low-density amorphous InGaZnO4 (5.53 g/cm³), In atom (bonded to 6 O at 2.11 to 2.40 Å), pristine, quenched model 4; r2SCAN meta-GGA (remark: such values missed their lab check, which had only other elements; a learned potential made the glass); quadrupole coupling C_Q of ¹¹⁵In: 219 MHz; field-gradient asymmetry η: 0.64